First-principles data

PBE run on CsRbLi₄Br₆ [No. 12] finished: Br-site bond distance averaged over the first neighbor shell = 2.712 Å
PBE+D3(BJ) run on InVP₂Br₂ [No. 6] finished: Br-site bond distance averaged over the first neighbor shell = 2.722 Å